KNa2AsO4 (I-42m) by GGA-PBEsol -> shear modulus (VRH average) 20.49 GPa, E_VRH 53.06 GPa, elastic stiffness constant C11 100.4 GPa, elastic stiffness constant C12 22.37 GPa, elastic stiffness constant C13 33.61 GPa
Al3NP2 (P3m1) by PET-MAD-S 1.6 (machine-learned potential) -> shear modulus (VRH average) 54.56 GPa, E_VRH 137.9 GPa, elastic stiffness constant C11 157.1 GPa, elastic stiffness constant C12 54.33 GPa, elastic stiffness constant C13 56.06 GPa, elastic stiffness constant C33 242.6 GPa